First-principles data

Crystal & System & Functional & Remark & Result \\
\hline
an isolated pair of neutral Cu and Cs atoms & lowest electronic state found, spin-unrestricted & scalar-relativistic r2SCAN & the basis may hold a barely bound electron too tightly & difference between the numbers of majority- and minority-spin electrons at 0.4 Å 0.00 \\
Si(OH)2F-OSi(OH)3 + 2 HF reaction (aqueous, Si-O cleavage, SiO2 cluster model) & 3 further explicit waters, etchant at 1 mol/L, its parts already together, associative path & LC-ωPBE-D3(BJ)/SMD//B3LYP-D4 & this method missed its lab check; the change with temperature is unreliable & log10 k (Eyring, per bond, k in s⁻¹, 80 °C, 1 M preassociated etchant) 4.3 \\
gas-phase ion-pair process e⁻ + Y(SH)2 → Y(SH)⁺ + SH⁻ + e⁻ & - & PBE0-D3(BJ)//ωB97X-D3(BJ) & not checked against measurements & reaction threshold energy from thermochemistry at 0 K 7.75 eV \\
amorphous SiO2 with 4.1 OH per nm² & reaction Ru(tmm)(CO)3 → Ru(tmm)(CO)2* + CO (Ru(tmm)(CO)3 = tricarbonyl(trimethylenemethane)ruthenium), 1.45 nm² cell, gas at 10 Pa & transition-state theory on ωB97M-V//r2SCAN+rVV10 & r2SCAN+rVV10 missed its lab check on sticking probabilities; one patch of a glass that a learned potential made; the adsorbed and transition states count from slightly different forms of the surface; the saddle may be that of another motion; the slab has a lower form; with estimated vibrations & log10(net TOF / s⁻¹) at 150 °C, without competing reactions -12.0; log10(net TOF / s⁻¹) at 250 °C, without competing reactions -10.1; log10(net TOF / s⁻¹) at 350 °C, without competing reactions -8.7; log10(net TOF / s⁻¹) at 450 °C, without competing reactions -7.7 \\